Compound & Space group & System & Functional & Remark & Result \\
\hline
GaNiKF6 & #149 & - & PET-OMat-S (machine-learned potential) & - & lowest zone-center optical phonon frequency (negative if imaginary) 100.7 1/cm \\
Zn2BaRb2S4 & #12 & - & DFT-r2SCAN & - & lowest zone-center optical phonon frequency (negative if imaginary) 46.32 1/cm \\
Pt4W & #87 & - & EAM (force field) & - & lowest zone-center optical phonon frequency (negative if imaginary) 86.09 1/cm \\
NiPd2TiGe2 & #115 & - & PET-OMat-S (machine-learned potential) & - & lowest zone-center optical phonon frequency (negative if imaginary) 31.59 1/cm \\
TaRh & Cmmm & - & PET-MAD-S 1.6 (machine-learned potential) & - & lowest zone-center optical phonon frequency (negative if imaginary) -72.76 1/cm \\
PbCu6 & #166 & - & PET-MAD-S 1.6 (machine-learned potential) & - & lowest zone-center optical phonon frequency (negative if imaginary) 46.79 1/cm \\
Pb2HgCa4 & #166 & - & SevenNet-l3i5 (machine-learned potential) & - & lowest zone-center optical phonon frequency (negative if imaginary) 34.11 1/cm \\
HfGeO4 & #115 & - & SevenNet-l3i5 (machine-learned potential) & - & lowest zone-center optical phonon frequency (negative if imaginary) -79.61 1/cm \\
AuSi4As2 & #12 & - & PET-OMat-S (machine-learned potential) & - & lowest zone-center optical phonon frequency (negative if imaginary) 83.36 1/cm \\
NiRu7 & Fm-3m & - & GFN1-xTB (tight binding) & - & lowest zone-center optical phonon frequency (negative if imaginary) 51.70 1/cm \\
ZnSnPbSe3 & #11 & - & SevenNet-0 (machine-learned potential) & - & lowest zone-center optical phonon frequency (negative if imaginary) 24.96 1/cm \\
Pd4Pt2Cu2Co & #44 & - & PET-OMat-S (machine-learned potential) & - & lowest zone-center optical phonon frequency (negative if imaginary) 81.62 1/cm \\
ZrGe2Si3N8 & #9 & - & DFT-r2SCAN & - & lowest zone-center optical phonon frequency (negative if imaginary) 113.2 1/cm; direction-averaged optical dielectric constant 4.748; long-wavelength index of refraction (isotropic average) 2.179 \\
Pt2Al3 & P-3m1 & - & DFT-r2SCAN & - & lowest zone-center optical phonon frequency (negative if imaginary) 113.2 1/cm \\
Co2Fe7 & #164 & - & PET-OMat-S (machine-learned potential) & - & lowest zone-center optical phonon frequency (negative if imaginary) 141.7 1/cm \\
Cl & Cmce & at 6 GPa & HSE06+D3 & - & lowest zone-center optical phonon frequency (negative if imaginary) 65.12 1/cm \\
ordered InAs0.4Sb0.6 & #71 & - & SevenNet-0 (machine-learned potential) & - & lowest zone-center optical phonon frequency (negative if imaginary) -33.27 1/cm \\
Ni2Co3 & I4/mmm & - & PET-OMat-S (machine-learned potential) & - & lowest zone-center optical phonon frequency (negative if imaginary) 129.4 1/cm \\
Mo2Sb3 & #167 & - & DFT-PBEsol & - & lowest zone-center optical phonon frequency (negative if imaginary) 57.56 1/cm \\
HgKBr3 & #221 & - & DFT-PBEsol & - & lowest zone-center optical phonon frequency (negative if imaginary) -38.30 1/cm \\
C3H6N2S & #14 & 1 GPa & PET-OMAD-S+D3(BJ) (machine-learned potential) & doubtful: the cells may differ in a second way, such as a distortion that only some of them made, so their differences needn't come from the stated change & lowest zone-center optical phonon frequency (negative if imaginary) -38.90 1/cm \\
AlGaSc2N4 & #82 & -1.5% uniaxial strain parallel to [110] & DFT-r2SCAN & - & lowest zone-center optical phonon frequency (negative if imaginary) 224.6 1/cm; direction-averaged optical dielectric constant 5.689; long-wavelength index of refraction (isotropic average) 2.385 \\
Lu6Se5 & C2/m & - & DFT-r2SCAN & - & lowest zone-center optical phonon frequency (negative if imaginary) 34.04 1/cm \\
V4WC4N & R-3m & - & SevenNet-0 (machine-learned potential) & - & lowest zone-center optical phonon frequency (negative if imaginary) -189.9 1/cm \\
AuNb & #123 & - & MACE-MPA-0 (machine-learned potential) & - & lowest zone-center optical phonon frequency (negative if imaginary) 105.6 1/cm \\
Cu7SrO12 & #204 & - & MACE-MPA-0 (machine-learned potential) & - & lowest zone-center optical phonon frequency (negative if imaginary) 123.9 1/cm \\
AlB2 & #191 & - & DFT-PBEsol & - & lowest zone-center optical phonon frequency (negative if imaginary) 297.1 1/cm \\
Pt2LaP & #65 & - & MACE-MPA-0 (machine-learned potential) & - & lowest zone-center optical phonon frequency (negative if imaginary) 43.39 1/cm \\
Ni3Pt2Co3 & #160 & - & PET-OMat-S (machine-learned potential) & - & lowest zone-center optical phonon frequency (negative if imaginary) 40.64 1/cm \\
C4H5BrN2O & P-1 & at 3 GPa & PET-OMat-S+D3(BJ) (machine-learned potential) & - & lowest zone-center optical phonon frequency (negative if imaginary) 73.80 1/cm \\
V4Mo3Co & P4/mmm & - & PET-OMat-S (machine-learned potential) & - & lowest zone-center optical phonon frequency (negative if imaginary) 65.45 1/cm \\
MnPt9Au2 & P4/mmm & - & PET-OMat-S (machine-learned potential) & - & lowest zone-center optical phonon frequency (negative if imaginary) 42.27 1/cm \\